Formula & Case & Functional & Remark & Change in adsorption energy from the clean surface (positive if weaker) [eV] \\
\hline
Si3H8 adsorbed on Si-terminated NbSi2(10-12) precovered with 3.9 N(CH3)2 per nm² & 1.53 nm² cell & rev-vdW-DF2 & this method missed its lab check on clean surfaces; an adsorbed state may be short-lived; it may split as it lands; it binds differently on the clean surface & 1.09 \\
Ir(CH2CHCH2)3 adsorbed on Ir(111) precovered with 5.6 CO per nm² & 1.61 nm² cell & RPBE//rev-vdW-DF2 & the same calculation in rev-vdW-DF2 missed its lab check on clean surfaces; it binds differently on the clean surface & 0.39 \\
Si$_{3}$H$_{8}$ adsorbate on RuSi(110) in the CsCl structure, terminated by both Ru and Si, carrying 14.4 preadsorbed Si per nm² & 0.97 nm² surface supercell & r2SCAN+rVV10//rev-vdW-DF2 & the same calculation in rev-vdW-DF2 missed its lab check on clean surfaces; an adsorbate has partly split; it may split as it lands; the clean surface was searched harder than the layer; it binds differently on the clean surface & 3.72 \\
CH$_{3}$OH on the TMM-covered Ru(0001) surface (2.9 TMM nm⁻²) & 1.02 nm² cell, tmm: trimethylenemethane & r2SCAN+rVV10//rev-vdW-DF2 & the same calculation in rev-vdW-DF2 missed its lab check on clean surfaces; it binds differently on the clean surface & 0.61 \\